With DFT (PBEsol), we obtain for a tantalum dopant on an indium site in hexagonal indium nitride (charge +2) (remark: from a small supercell, whose images affect the defect strongly; the host's gap nearly or wholly closes in this functional) an on-site force constant of Ta along the softest direction of 32.6 eV/Å², a Ta self-force constant in the principal direction of intermediate stiffness of 34.2 eV/Å² and a largest eigenvalue of the on-site force-constant matrix of Ta of 34.2 eV/Å².
With hybrid DFT (HSE06), we obtain for Ta on Al's site in zinc-blende AlAs (F-43m) (charge +2) (remark: from a small supercell, whose images affect the defect strongly) a Ta self-force constant (same in all directions) of 17.7 eV/Å².